First-principles data

formula  symmetry  functional  result
orthorhombic Cs2 Li2 Se4 Ti1  C222, no. 21  r2SCAN+rVV10  energy above the hull (EAH) 0.0 meV atom⁻¹; cohesive energy 3.79 eV per atom; D_calc 3.99 g/cm³
K2Sc2SnO6  C2/m  r²SCAN  energy above the hull (EAH) 8 meV atom⁻¹; cohesive energy 5.46 eV per atom; D_calc 3.87 g/cm³; spin-orbit-corrected formation energy per atom -2.727 eV per atom